Calculated properties

crystal & symmetry & case & method & remark & result \\
\hline
α-aluminum(III) oxide & R$\bar{3}$c, rhombohedral & C$_{\mathrm{Al}}$, net spin 1 μB at charge -2 and 2 μB at charge -3 & HSE06 & one charge is never the lowest (negative U); the spin is unsure; such values missed their lab check & luminescence band width at 0 K for capture of a hole by the defect with charge -3 0.71 eV \\
amorphous indium-gallium oxide (1:1 In:Ga) & - & O atom (neighbours Ga at 1.86 Å (which has 4 O), Ga at 1.95 Å (4 O), In at 2.06 Å (6 O); 2.61 Å from the defect) at an O vacancy holding two H (charge 0; as two H on metals; the missing O was bonded to 2 In and 1 Ga; nearest metals Ga at 1.7 Å, In at 2.2 Å, In at 2.2 Å, In at 3.6 Å and Ga at 3.7 Å) & r2SCAN & such values missed their lab check; a learned potential made the glass & ¹⁷O quadrupolar coupling constant C_Q 5.96 MHz; asymmetry parameter of the nuclear quadrupole interaction 0.15 \\
3C-SiC & F-43m & Re on C's site, charge +1, 2 unpaired electrons, Re relaxed off the site & r2SCAN & - & d(Re–Si) for the 3 closest Si neighboring Re or its starting site 2.22 Å; Re–Si bond-stretching force constant k (3 closest Si among the neighbours of Re and of its original site) 20.0 eV/Å²; d(Re–C) for the 3 closest C neighboring Re or its starting site 2.36 Å; Re–C bond-stretching force constant k (3 closest C among the neighbours of Re and of its original site) 3.7 eV/Å²; Re–Si distance (4th nearest Si among the neighbors of Re and of its original site) 2.63 Å; radial force constant for the 4th shortest Re–Si contact (counting Si atoms neighbouring Re or its unrelaxed site) 1.8 eV/Å² \\
the aqueous cleavage of the Si-O bond of Si(OH)-O at a corner of the cube Si8O12, whose other corners bear H (a cluster model of SiO2) by H3PO4 & - & 3 further explicit waters, etchant at 1 mol/L, associative path & r2SCAN-D4/SMD//B3LYP-D4 & this method missed its lab check & ΔG of the product complex vs. separated reactants (25 °C) 18.0 kJ/mol \\
rutile TiO2 & P42/mnm & Al on Ti's site next to F on O's site, charge +1, spin 1/2, about C1 symmetry, nucleus: F with 1 Al at 1.92 Å and 2 Ti at 2.16 to 2.21 Å, part of the defect, 2.78 Å from the atom with the most spin & PBEsol on HSE06 geometries & - & ∫(ρ↑ − ρ↓) dV over the atom's Voronoi cell 0.000 electrons \\
Cu_Si at the (211) twin boundary in C11b WSi$_{2}$ & - & one solute atom per 0.85 nm² & r2SCAN & not checked against measurements & energy change on moving the solute from a substitutional site in bulk WSi$_{2}$ to the most stable segregation site -0.43 eV \\
rhombohedral yttrium oxide fluoride & R$\bar{3}$m, rhombohedral & Ni$_{\mathrm{i}}$ & G0W0 from r2SCAN + r2SCAN relaxation energies & a lower state may be missing; less sure for a partly filled d or f shell; the host's gap may be too narrow; not converged with the cell's size; not checked against measurements & (0/+) level relative to the valence band maximum 5.19 eV \\
H interstitial near the GeO$_{2}$–Ge(001) interface & - & 0.3 Å into the amorphous GeO2 from interface 2, bonded to 1 O at charge +1, bonded to 1 O at charge -1, Fermi level at the VBM of Ge, against H2 molecules & HISS & one site in one model; includes a wider rearrangement of the stack; the H stays a proton, with its electrons on the stack's own atoms; not checked against measurements & formation energy (q = -1) 1.74 eV \\
indium gallium zinc oxide & P2/m, monoclinic & (Li$_{\mathrm{Zn}}$ + Zn$_{\mathrm{Ga}}$) complex, Ga and Zn ordered in rows, charge +1, spin 3/2, about C1 symmetry, nucleus: O with 1 Ga at 1.93 Å and 2 Zn at 2.06 to 2.08 Å, 5.87 Å from the atom with the most spin & DD-PBE0 on HSE06 geometries & - & isotropic hyperfine parameter a for ¹⁷O -16.9 MHz; anisotropic ¹⁷O hyperfine coupling constant b (A∥ = a + 2b) -38.7 MHz; quadrupolar coupling constant χ of oxygen-17 -11.7 MHz; ∫(ρ↑ − ρ↓) dV over the atom's Voronoi cell 0.749 electrons \\
bare Rh(111) & - & band of the Ti-Cl stretch of Cl bonded to Ti (one mode per cell) at the reacting site after the step TiCl4 → TiCl3* + Cl*, 1.0 nm² cell & PBEsol & the product may have lower forms & bond length averaged over the stretching bonds 2.206 Å \\
α-quartz silicon(IV) oxide & - & (B$_{\mathrm{Si}}$ + S$_{\mathrm{O}}$) complex, charge +2, spin 1/2, about C1 symmetry, nucleus: O with 1 B at 1.33 Å and 1 Si at 1.65 Å, 2.96 Å from the atom with the most spin & r2SCAN on HSE06 geometries & in a test radical the isotropic part was over 25% off the all-electron value & isotropic hyperfine parameter a for ¹⁷O -9.63 MHz; anisotropic ¹⁷O hyperfine coupling constant b (A∥ = a + 2b) -3.42 MHz \\
amorphous GeSe & - & one N2 molecule, at one cell's lowest site, centred 2.8 Å from the nearest atom of the undisturbed glass, closest contact N to Se 2.94 Å, at rest & r2SCAN+rVV10 & a learned potential made the glass & net charge of the molecule from Bader analysis -0.11 e; bond distance within the molecule 1.116 Å; maximum displacement magnitude among the glass matrix atoms 0.35 Å; distortion energy of the glass matrix 0.15 eV \\
slab model of the monoclinic ZrO$_{2}$ (001) surface (P21/c, free-standing, 6 cation layers) & - & 2×1 cell, bare, doped with 1 La for Zr and 1 F for O per 54 Å² cell, dopants in the second cation layer & r2SCAN on r2SCAN+rVV10 geometries & the same calculation in r2SCAN+rVV10 missed its lab check & energy change on moving La from the middle of the film to the given site (negative if favorable) -0.409 eV per La \\
zinc-blende gallium monophosphide & - & interstitial Sb (Sb$_{\mathrm{i}}$) diffusion, path: the lowest for long-range travel, charge +1 & HSE06 & a rival form or path lies close; not checked against measurements & pressure derivative of the migration barrier, dE_m/dP -3.8 Å³; dE_m/dε for in-plane biaxial strain, (001) plane (ε > 0 in tension, min. over orientations) 14 meV/%; dE_m/dε for in-plane biaxial strain, (001) plane (ε > 0 in tension, max. over orientations) 29 meV/%; minimum strain derivative of the migration barrier over orientations, uniaxial stress along [110] (tensile strain positive) -73 meV/%; maximum strain derivative of the migration barrier over orientations, uniaxial stress along [110] (tensile strain positive) 86 meV/% \\
wurtzite aluminium nitride & P6$_{3}$mc, hexagonal & Hg$_{\mathrm{Al}}$, charge +1, spin 1, about Cs symmetry, nucleus: Al with 4 N at 1.87 to 1.92 Å, 1.92 Å from the atom with the most spin & DD-PBE0 on HSE06 geometries & the isotropic part lacks core polarization & isotropic component of the aluminum-27 hyperfine interaction -9.32 MHz; b(²⁷Al) = (A$_{∥}$ − A$_{iso}$)/2 0.54 MHz \\
wurtzite-type ZnO containing Al at 8.33% of cation sites and charge-balancing cation vacancies at 4.17% of cation sites & - & stress-free, one quasi-random Zn42Al4O48 cell, lowest unconstrained path found for polarization reversal in 48 formula units & r2SCAN+rVV10 & not checked against measurements & activation barrier for ferroelectric switching 48.0 meV per formula unit \\
diamond(111), with one H on each top C atom, after replacing 18.3 H per nm² by Cl & - & removal of one surface atom as CCl(g), 0.88 nm² cell & rev-vdW-DF2//r2SCAN+rVV10 & not checked against measurements; a rebuilt layer, which a real surface needn't reach; an upper bound & lowest removal energy found among the sites, with any ligands supplied by the surface 10.63 eV \\
rock-salt magnesium monoxide & - & (B$_{\mathrm{Mg}}$ + Ti$_{\mathrm{Mg}}$) complex, charge +1, spin 1, about C1 symmetry, nucleus: Mg with 5 O at 2.01 to 2.10 Å, 3.05 Å from the atom with the most spin & DD-PBE0 on HSE06 geometries & - & e²qQ/h for ²⁵Mg 8.09 MHz; ∫(ρ↑ − ρ↓) dV over the atom's Voronoi cell 0.022 electrons \\
niobium disilicide & P6$_{2}$22, hexagonal & Be$_{\mathrm{Si}}$, rich limits set by the pure elements or spontaneous vacancies, ignoring other compounds & r2SCAN & not checked against measurements & dissolution energy of Be from bulk Be (Nb-rich) -0.04 eV; dissolution energy of Be from bulk Be (Si-rich) 0.77 eV \\
O diffusion toward the bulk at the Ru(10$\bar{1}$1) surface & - & 1.5 O atoms/nm², from its most stable site up to 2.15 Å deep to that 2.15 to 4.3 Å deep & rev-vdW-DF2 + harmonic transition-state theory & this method missed its lab check & common logarithm of the first-order rate constant (s⁻¹) at 200 °C -11.1; common logarithm of the first-order rate constant (s⁻¹) at 300 °C -6.9; common logarithm of the first-order rate constant (s⁻¹) at 400 °C -3.9 \\
gas-phase dissociative ionization e⁻ + SbMe2(NHtBu) → SbMe(NHtBu) + CH3⁺ + 2 e⁻ & - & - & PBE0-D3(BJ)//ωB97X-D3(BJ) & not checked against measurements & thermodynamic threshold (T = 0 K) 12.37 eV \\
defect complex of an oxygen vacancy and an added nitrogen atom near the a-Al$_{2}$O$_{3}$/a-InGa$_{3}$Zn$_{2}$O$_{8}$ heterointerface & - & 0.7 Å into the amorphous Al2O3 from interface 1 & HISS & one site in one model; a lower state of another sort isn't counted; a lower structure may be missing; includes a wider rearrangement of the stack; an unsure charge correction; not checked against measurements & ΔE$_{pass}$ relative to N$_{2}$ molecules, E$_{F}$ at mid-gap of a-InGa$_{3}$Zn$_{2}$O$_{8}$ (negative = exothermic) 3.06 eV \\
amorphous 1:2:1 indium-gallium-zinc oxide & - & O atom (bonded to 1 In and 2 Ga; 3.34 Å from the defect) at an O vacancy (charge +2; the missing O was bonded to 1 In, 1 Ga and 1 Zn; nearest metals Zn at 2.5 Å, In at 2.8 Å, Ga at 2.9 Å, Ga at 3.2 Å and Zn at 3.3 Å) & r2SCAN & not checked against measurements; a learned potential made the glass; without the cell's charged background, about 0.2 eV higher per unit of positive charge; with the core hole its sign may differ & O 1s BE shift (initial state only) vs. mean O BE of the defect-free film 0.39 eV; O 1s binding energy shift in the initial-state approximation, relative to the same atom without the defect 0.19 eV \\
SiH$_{2}$Cl$_{2}$* → SiH$_{2}$Cl* + Cl* on Co/Si-terminated CoSi(100) with 1.3 iPr-amd per nm² & - & 1.56 nm² cell, iPr-amd: N,N'-diisopropylacetamidinate & r2SCAN+rVV10//rev-vdW-DF2 & the same calculation in rev-vdW-DF2 missed its lab check on clean surfaces' barriers; the barrier may be too high, as the path starts above the reactants' lowest state; the slab's lower magnetic state isn't used; the clean surface's value is doubtful; the clean surface's cell may differ in width & transition-state energy relative to that on the clean surface, both referenced to the gas phase -0.04 eV \\